Calculated properties

Q: What does DFT (LDA) give for CdZn2Rh6Ba3 [C2/m] (remark: doubtful: it includes the strain energy of another functional's geometry)?
A: The E_mix (ref. BaRh2Zn and BaRh2Cd, both R-3m) is 7.881 meV atom⁻¹.